Simulation summary

At the DFT-r2SCAN level, substitutional Ta on the Nb site (Ta_Nb) in tetragonal Nb2Pd9Bi in #123 (sublattice concentration 1/4) shows a density of states within about 0.4 eV of the Fermi energy of 0.624 states/eV per atom.

According to PET-OMat-S (machine-learned potential), the (110) surface of RhPt in I41/amd (5.4 Å film) has a surface energy σ of 2.26 J m-2.

At the EAM (force field) level, a rhombohedral Ag2CuAl2(11-20) slab in #160 (8.6-Å-thick slab) shows a surface energy σ of 1.17 J m-2.

According to BLYP, a tetragonal U2N2Te(101) slab in #139 (11.0-Å-thick slab) (remark: doubtful: it includes the strain energy of another functional's geometry) has a surface energy σ of 0.79 J m-2.